Q: What does HSE give for a Ge atom (bonded to 2 O at 1.76 to 1.79 Å and 2 Ge at 2.44 to 2.54 Å; 0.5 Å into the amorphous GeO2 from the interface) in a stack of Ge(001) with an overlayer of GeO2 (model 2) (remark: one small model of the interface)?
A: The Ge IAO charge (ground state) is 0.88 e.

Q: What does B2GP-PLYP-D3(BJ)//ωB97X-D3(BJ) give for gas-phase negative ion formation via e⁻ + NbO2F → NbO2⁻ + F (remark: not checked against measurements)?
A: The E_th (thermochemical, 0 K) is 4.43 eV.